- Mg2PtSi (P63/mmc): r²SCAN-L computed band gap 0.00 eV
- MoNi2Al (P4/mmm, No. 123): PET-OMAD-S (machine-learned potential) elastic constant C44 144.6 GPa, Poisson's ratio (Hill average) 0.310, longitudinal speed of sound in a polycrystal 6.277 km/s, transverse speed of sound in a polycrystal 3.296 km/s, elastic Debye temperature 477.0 K
- Ba3Hf2TiO9 (P-3m1, No. 164): HISS computed band gap 5.02 eV
- LuAgSSe (R-3m, No. 166): HSE computed band gap 2.29 eV
- SrAlSi (P4/nmm, No. 129): rSCAN density of states within about 0.2 eV of the Fermi level 0.621 states/eV per atom
- BaSr2Zn (P4mm): GGA-PBEsol (remark: without LO-TO splitting) highest zone-center phonon frequency 108 cm-1
- CoCrF6 (R-3, No. 148), on the lattice of CoWF6: r²SCAN net magnetic moment 0.76 μB/atom
- Ba2Y2AgAuSe2Te4 (Amm2): DD-r²SCANH+SOC computed band gap 1.59 eV
- HfZr2C (Cmmm): MACE-MPA-0 (machine-learned potential) formation energy -0.38 eV/atom
- AuInSn (P63mc): r²SCAN volume 24.3 Å³/atom
- GdGaO3 (R3c, No. 161): GGA-PBEsol (remark: doubtful: the cell and its end members may not have kept one structure) energy of mixing from Ga2O3 and Gd2O3 in the R-3c structure -18.07 meV/atom
- Li2YSbTeSe3 (Pm, No. 6): PET-OMAD-S (machine-learned potential) transverse speed of sound in a polycrystal 2.011 km/s, elastic Debye temperature 232.1 K